Calculated properties

According to r2SCAN, a substitutional Sb impurity at the Ge site (Sb$_{Ge}$) in orthorhombic MgPt$_{7}$Ge$_{2}$Bi$_{2}$ (Fmmm, orthorhombic) (sublattice concentration 1/4) has an average DOS within approximately ±0.4 eV of the Fermi level of 0.486 states/eV per atom.